formula  symmetry  case  method  result
Y<sub>5</sub>Ge<sub>4</sub>  #64  Y 3d core level, reference: yttrium, in space group 194  r2SCAN meta-GGA  core-level binding energy referenced to the Fermi level 155.95 eV; core-electron binding energy shift (ΔCEBE) 0.15 eV; ΔBE (initial-state contribution) -0.10 eV; screening contribution to ΔE<sub>B</sub> 0.24 eV
C14 Laves phase NbCo<sub>2</sub>  -  Nb 3d core level, reference: niobium, in space group 229  r2SCAN meta-GGA  core-level binding energy referenced to the Fermi level 202.80 eV; core-electron binding energy shift (ΔCEBE) 0.50 eV; ΔBE (initial-state contribution) 0.57 eV; screening contribution to ΔE<sub>B</sub> -0.07 eV
Sr<sub>5</sub>In<sub>2</sub>Bi<sub>6</sub>  #55  Sr 3d core level, reference: strontium, in space group 225  r2SCAN meta-GGA  core-level binding energy referenced to the Fermi level 133.46 eV; core-electron binding energy shift (ΔCEBE) -0.74 eV; ΔBE (initial-state contribution) -1.05 eV; screening contribution to ΔE<sub>B</sub> 0.31 eV
TiVN<sub>2</sub>  #123  N 1s core level, reference: TiN, in space group 225  r2SCAN meta-GGA  core-level binding energy referenced to the Fermi level 397.00 eV; core-electron binding energy shift (ΔCEBE) -0.17 eV; ΔBE (initial-state contribution) -0.15 eV; screening contribution to ΔE<sub>B</sub> -0.02 eV
MAB phase manganese aluminum boride  -  B 1s core level, reference: ZrB2, in space group 191  r2SCAN meta-GGA  core-level binding energy referenced to the Fermi level 187.68 eV; core-electron binding energy shift (ΔCEBE) -0.22 eV; ΔBE (initial-state contribution) -0.05 eV; screening contribution to ΔE<sub>B</sub> -0.17 eV
kagome Fe<sub>3</sub>Sn<sub>2</sub>  -  Sn 3d core level, reference: white tin, in space group 141  r2SCAN meta-GGA  core-level binding energy referenced to the Fermi level 484.91 eV; core-electron binding energy shift (ΔCEBE) 0.01 eV; ΔBE (initial-state contribution) -0.12 eV; screening contribution to ΔE<sub>B</sub> 0.13 eV
Mg<sub>11</sub>Cu<sub>4</sub>In<sub>9</sub>  #65  In 3d core level, reference: indium, in space group 139  r2SCAN meta-GGA  core-level binding energy referenced to the Fermi level 443.79 eV; core-electron binding energy shift (ΔCEBE) -0.11 eV; ΔBE (initial-state contribution) -0.02 eV; screening contribution to ΔE<sub>B</sub> -0.08 eV
Sr2Nb5O9  P4/mmm  Nb 3d core level, reference: niobium, in space group 229  r2SCAN meta-GGA  core-level binding energy referenced to the Fermi level 204.37 eV; core-electron binding energy shift (ΔCEBE) 2.07 eV; ΔBE (initial-state contribution) 2.08 eV; screening contribution to ΔE<sub>B</sub> -0.01 eV
BaNiGe  #62  Ni 2p core level, reference: NiAl, in space group 221  r2SCAN meta-GGA  core-level binding energy referenced to the Fermi level 852.31 eV; core-electron binding energy shift (ΔCEBE) -0.49 eV; ΔBE (initial-state contribution) -0.34 eV; screening contribution to ΔE<sub>B</sub> -0.15 eV
YWGe<sub>3</sub>  #194  W 4f7/2 core level  HSE06 hybrid DFT  core-level binding energy referenced to the Fermi level 31.24 eV
YPdSi  #59  Y 3d core level, reference: yttrium, in space group 194  r2SCAN meta-GGA  core-level binding energy referenced to the Fermi level 156.03 eV; core-electron binding energy shift (ΔCEBE) 0.23 eV; ΔBE (initial-state contribution) -0.15 eV; screening contribution to ΔE<sub>B</sub> 0.38 eV
MoAl3  C2/m  Al 2p core level, reference: aluminium, in space group 225  r2SCAN meta-GGA  core-level binding energy referenced to the Fermi level 72.53 eV; core-electron binding energy shift (ΔCEBE) -0.17 eV; ΔBE (initial-state contribution) -0.75 eV; screening contribution to ΔE<sub>B</sub> 0.59 eV
SrRuO<sub>3</sub> (SRO)  #140  Sr 3d core level, reference: strontium, in space group 225  r2SCAN meta-GGA  core-level binding energy referenced to the Fermi level 132.66 eV; core-electron binding energy shift (ΔCEBE) -1.54 eV; ΔBE (initial-state contribution) -2.70 eV; screening contribution to ΔE<sub>B</sub> 1.16 eV
Ta<sub>4</sub>CN<sub>3</sub>  #221  C 1s core level  HSE06 hybrid DFT  core-level binding energy referenced to the Fermi level 283.00 eV
Pd3Zn2Al  P-3m1  Al 2p core level, reference: aluminium, in space group 225  r2SCAN meta-GGA  core-level binding energy referenced to the Fermi level 72.87 eV; core-electron binding energy shift (ΔCEBE) 0.17 eV; ΔBE (initial-state contribution) -0.08 eV; screening contribution to ΔE<sub>B</sub> 0.25 eV
FePd<sub>2</sub>Se<sub>2</sub>  #72  Se 3d core level, reference: 2H-NbSe2, in space group 194  r2SCAN meta-GGA  core-level binding energy referenced to the Fermi level 54.42 eV; core-electron binding energy shift (ΔCEBE) 1.32 eV; ΔBE (initial-state contribution) 1.53 eV; screening contribution to ΔE<sub>B</sub> -0.22 eV
AlHf<sub>4</sub>N<sub>3</sub>  #194  Al 2p core level, reference: aluminium, in space group 225  r2SCAN meta-GGA  core-level binding energy referenced to the Fermi level 72.28 eV; core-electron binding energy shift (ΔCEBE) -0.42 eV; ΔBE (initial-state contribution) -0.64 eV; screening contribution to ΔE<sub>B</sub> 0.22 eV
TiV<sub>3</sub>N<sub>4</sub>  #221  Ti 2p core level, reference: titanium, in space group 194  r2SCAN meta-GGA  core-level binding energy referenced to the Fermi level 454.90 eV; core-electron binding energy shift (ΔCEBE) 1.10 eV; ΔBE (initial-state contribution) 1.33 eV; screening contribution to ΔE<sub>B</sub> -0.22 eV
hexagonal Ni2In  P63/mmc  In 3d core level, reference: indium, in space group 139  r2SCAN meta-GGA  core-level binding energy referenced to the Fermi level 443.24 eV; core-electron binding energy shift (ΔCEBE) -0.66 eV; ΔBE (initial-state contribution) -0.69 eV; screening contribution to ΔE<sub>B</sub> 0.03 eV
BaNi<sub>2</sub>P<sub>2</sub>  #139  Ba 3d5/2 core level  HSE06 hybrid DFT  core-level binding energy referenced to the Fermi level 775.61 eV
orthorhombic palladium diselenide  #61  Pd 3d core level, reference: palladium, in space group 225  r2SCAN meta-GGA  core-level binding energy referenced to the Fermi level 336.63 eV; core-electron binding energy shift (ΔCEBE) 1.55 eV; ΔBE (initial-state contribution) 0.99 eV; screening contribution to ΔE<sub>B</sub> 0.56 eV
WRu<sub>7</sub>  #187  W 4f core level, reference: tungsten, in space group 229  r2SCAN meta-GGA  core-level binding energy referenced to the Fermi level 31.15 eV; core-electron binding energy shift (ΔCEBE) -0.25 eV; ΔBE (initial-state contribution) -0.13 eV; screening contribution to ΔE<sub>B</sub> -0.12 eV
tetragonal TiRh  -  Ti 2p core level, reference: titanium, in space group 194  r2SCAN meta-GGA  core-level binding energy referenced to the Fermi level 453.88 eV; core-electron binding energy shift (ΔCEBE) 0.08 eV; ΔBE (initial-state contribution) 0.63 eV; screening contribution to ΔE<sub>B</sub> -0.54 eV
stannite copper cadmium tin selenide  #121  Cu 2p core level, reference: copper, in space group 225  r2SCAN meta-GGA  core-level binding energy referenced to the Fermi level 932.12 eV; core-electron binding energy shift (ΔCEBE) -0.58 eV; ΔBE (initial-state contribution) -1.32 eV; screening contribution to ΔE<sub>B</sub> 0.73 eV
ScAgAl  #187  Sc 2p3/2 core level  HSE06 hybrid DFT  core-level binding energy referenced to the Fermi level 398.02 eV
TiS (titanium monosulfide)  #187  Ti 2p core level, reference: titanium, in space group 194  r2SCAN meta-GGA  core-level binding energy referenced to the Fermi level 454.33 eV; core-electron binding energy shift (ΔCEBE) 0.53 eV; ΔBE (initial-state contribution) 0.54 eV; screening contribution to ΔE<sub>B</sub> -0.01 eV
Ir<sub>2</sub>Al<sub>9</sub>  #14  Al 2p core level, reference: aluminium, in space group 225  r2SCAN meta-GGA  core-level binding energy referenced to the Fermi level 72.58 eV; core-electron binding energy shift (ΔCEBE) -0.12 eV; ΔBE (initial-state contribution) -0.31 eV; screening contribution to ΔE<sub>B</sub> 0.20 eV
D0c Pt<sub>3</sub>Al  -  Pt 4f core level, reference: platinum, in space group 225  r2SCAN meta-GGA  core-level binding energy referenced to the Fermi level 71.50 eV; core-electron binding energy shift (ΔCEBE) 0.43 eV; ΔBE (initial-state contribution) -0.05 eV; screening contribution to ΔE<sub>B</sub> 0.48 eV
Bi<sub>2</sub>NiO<sub>6</sub>  #136  O 1s core level, reference: IrO2, in space group 136  r2SCAN meta-GGA  core-level binding energy referenced to the Fermi level 528.07 eV; core-electron binding energy shift (ΔCEBE) -1.93 eV; ΔBE (initial-state contribution) -2.23 eV; screening contribution to ΔE<sub>B</sub> 0.31 eV
Ba<sub>6</sub>SbSe<sub>4</sub>  #63  Ba 3d core level, reference: barium, in space group 229  r2SCAN meta-GGA  core-level binding energy referenced to the Fermi level 780.77 eV; core-electron binding energy shift (ΔCEBE) 0.27 eV; ΔBE (initial-state contribution) -0.37 eV; screening contribution to ΔE<sub>B</sub> 0.63 eV
TaW<sub>3</sub>  #71  W 4f core level, reference: tungsten, in space group 229  r2SCAN meta-GGA  core-level binding energy referenced to the Fermi level 30.92 eV; core-electron binding energy shift (ΔCEBE) -0.48 eV; ΔBE (initial-state contribution) -0.49 eV; screening contribution to ΔE<sub>B</sub> 0.01 eV
YTi2Al20  Fd-3m  Ti 2p3/2 core level  HSE06 hybrid DFT  core-level binding energy referenced to the Fermi level 453.27 eV